crystal, space group, case, method, remark, result, experiment
SnIn2BeAs2P2, C2, at 1 GPa, HISS+SOC, without LO-TO splitting, highest zone-center phonon frequency 548 cm-1, -
Al2AgLiTe3Se, Cm, -, HSE06 hybrid DFT, -, mean distance from Se to its 4 nearest neighbours 2.521 Å; mean distance from Te to its 4 nearest neighbours 2.698 Å, -
In4CuNi, P4/mmm, -, r2SCAN meta-GGA, without LO-TO splitting, highest zone-center phonon frequency 192 cm-1, -
InGaAs2, Pmc21, -, r2SCAN+D3(BJ), -, theoretical band gap 0.36 eV, "Ga0.5In0.5As (alloy): band gap = 0.8 eV (polycrystal, 100 K, direct, n = 5e16 to 2.5e18 cm-3, photoconductivity)"
Ga6As5N, P31m, -, HSE06 hybrid DFT, -, theoretical band gap 0.48 eV, -
GaZr4Si, I422, -, MS2, doubtful: it includes the strain energy of another functional's geometry, formation energy -0.65 eV/atom, -
Ga5In2P3Sb4, R3m, -, PET-OMat-S (machine-learned potential), -, lowest optical phonon at the zone centre (negative if imaginary) 27.25 cm⁻¹, -
WSSe, R3m, +1.5% biaxial strain in the (0001) plane, rev-vdW-DF2, -, volume 19.7 Å³/atom, -
BiAg3Se4, I-42m, -, TM, -, density of states within about 0.2 eV of the Fermi level 0.540 states/eV per atom, -
Ni2SiO4 (dinickel orthosilicate), Fd-3m, -1.6% biaxial strain in the (110) plane, HSE06 hybrid DFT, -, theoretical band gap 4.56 eV, -
AlSb (aluminium antimonide), P6_3/mmc, "+2% biaxial strain in the (0001) plane, other dimensions held", MACE-MPA-0 (machine-learned potential), -, "energy relative to the unstrained cell 6.381 meV/atom; mean in-plane stress, positive in tension 2.051 GPa", -
ClF (chlorine monofluoride), P2_1/c, -, HSE06+D3, -, theoretical band gap 4.38 eV, -
Tl2SCl6, Fm-3m, -, optPBE-vdW, -, formation energy -0.78 eV/atom, -
M'-type lutetium orthotantalate, -, on the lattice of InTaO4, HSE06 hybrid DFT, -, theoretical band gap 5.93 eV, -
Cu3Sc3SiGe2, P-62m, -, r2SCAN+D3(BJ), -, volume 15.5 Å³/atom, -
IrYP2, I-4m2, -, r2SCAN meta-GGA, -, formation energy -1.13 eV/atom, -